Computed values

compound	symmetry	case	theory	remark	substitution energy E_sub [eV]
chalcopyrite magnesium silicon phosphide	-	W substituting for Si, 1-in-10 replacement	HSE	-	2.52
hexagonal Nb4ZnAlC2	P-6m2	W substituting for Nb (site 1 of 2), 1-in-16 replacement	SevenNet-0 (machine-learned potential)	-	0.71
thortveitite (scandium disilicate)	-	Bi substituting for Si, 1-in-8 replacement	TM	doubtful: it includes the strain energy of another functional's geometry	7.88
RuRh5Al6	Immm	Ga substituting for Al (next to 6 Rh and 2 Ru), 1 in 12	PET-OMAD-S (machine-learned potential)	-	0.71
cubic Ni2GeO4 (nickel germanate)	Fd-3m	Pb substituting for Ge, 1-in-4 replacement	LDA	doubtful: it includes the strain energy of another functional's geometry	2.69
cinnabar-type mercury selenide	-	Pb substituting for Hg, 1-in-12 replacement	HSE	doubtful: it includes the strain energy of another functional's geometry	-0.17
Sr2Rh4AgSb3	P-4m2	Pd substituting for Rh (site 1 of 3), 1 in 16	BEEF-vdW	doubtful: it includes the strain energy of another functional's geometry	0.08
trigonal Ti10Sn7	P-31m	Hf substituting for Ti (14-fold site), 1-in-20 replacement	PET-OMAD-S (machine-learned potential)	-	0.05
tetragonal Co2NiCuAl4	P4mm	Pd substituting for Ni, 1-in-4 replacement	r²SCAN	-	-0.23
trigonal MgH6Cu3O6Cl2	P-3m1	P substituting for O, 1-in-18 replacement	HSE	-	4.95
YScSe2	P4/mmm	Cl substituting for Se (next to 2 Sc and 4 Y), 1 in 16	HSE	-	1.42
tetragonal ordered Ge0.9Si0.1	I-4	Sn substituting for Si, 1-in-4 replacement	HSE	-	0.26
tetragonal ordered Hf0.5Ti0.5Zn	P4/mmm	Sc substituting for Ti, 1-in-8 replacement	r2SCAN+SOC	doubtful: it includes the strain energy of another functional's geometry	-0.14
monoclinic CaV2O6 (calcium metavanadate)	C2/m	Ge substituting for O (site 3 of 3), 1-in-18 replacement	HSE	-	3.13
monoclinic WAs2 (tungsten diarsenide)	C2/m	N substituting for As (6-fold site), 1-in-24 replacement	GGA-PBEsol	-	1.28
Mg9Si5	P63/m	Sn substituting for Mg (4-fold site), 1 in 18	r2SCAN+rVV10	-	1.41
NbW4CN4	P3m1	B substituting for N (site 2 of 4), 1 in 16	optPBE-vdW	doubtful: it includes the strain energy of another functional's geometry	-1.36
orthorhombic GeSe2 (germanium diselenide)	Fdd2	Sc substituting for Ge (site 1 of 2), 1-in-12 replacement	GGA-PBEsol	-	-2.55
rhombohedral Ti4VAl2C3	R3m	N substituting for C (site 2 of 3), 1-in-12 replacement	HSE	-	-2.02
trigonal TaNbCN	P3m1	P substituting for C, 1-in-9 replacement	GGA-PBEsol	-	0.37
Zr3InN2	P63/mmc	O substituting for N, 1 in 12	r²SCAN	-	-1.54
β-MgMoO4	C2/m	V substituting for Mo (site 2 of 2), 1 in 4	GGA-PBEsol	-	1.00
monoclinic Nb2O2F3	C2/c	Cl substituting for O, 1-in-8 replacement	GGA-PBEsol	-	3.62
tetragonal Au2Cu2Sn	P4/mbm	Sb substituting for Sn, 1-in-6 replacement	GGA-PBEsol	-	0.41
tetragonal La2Pd5P2	P4/mmm	Se substituting for P, 1-in-8 replacement	GGA-PBEsol	-	0.66
rhombohedral Mo3Co3Al2	R32	In substituting for Al, 1-in-8 replacement	r2SCAN+SOC	doubtful: it includes the strain energy of another functional's geometry	1.16
triclinic Fe2NiP	P1	Os substituting for Fe (next to 7 Fe, 3 Ni and 4 P), 1-in-16 replacement	vdW-DF2	doubtful: it includes the strain energy of another functional's geometry	0.92
TiPtSe4	-	Ta substituting for Ti in a sheet, 1-in-6 replacement	r²SCAN	-	1.39
TiCrIr6	P-6m2	Ni substituting for Ir (site 2 of 2), 1 in 18	r²SCAN	-	0.47
monoclinic Hf3Co4Ge2Si2	C2/m	Sc substituting for Hf (6-fold site), 1-in-9 replacement	GGA-PBEsol	-	-0.27
CsRbAs3	Fmmm	Sr substituting for Cs, 1 in 6	MS0	doubtful: it includes the strain energy of another functional's geometry	0.53
cubic ZrPtZn2	F-43m	Al substituting for Zn (next to 4 Pt and 4 Zn), 1-in-16 replacement	r²SCAN	-	-0.85